Simulation summary

compound & symmetry & case & theory & result \\
\hline
Zr$_2$ZnAl(010) surface & Amm2, No. 38 & 8.4 Å slab & r2SCAN & mean distance to the nearest neighbour 2.686 Å; distance between the film's outermost nuclei 6.518 Å; shortest distance between two atoms 2.548 Å \\
Ba$_3$CaFe$_2$O$_9$ & P-3m1, No. 164 & neutral point defect $\mathrm{Ca_{Fe}}$, vs. pure elements, 30 atoms/cell & r²SCAN+rVV10 & formation energy 2.04 eV \\